According to DFT-LDA, an Ag₂In₃(100) slab (P4/mbm, #127) (film thickness 11.2 Å) (remark: doubtful) has a work function of 4.38 eV.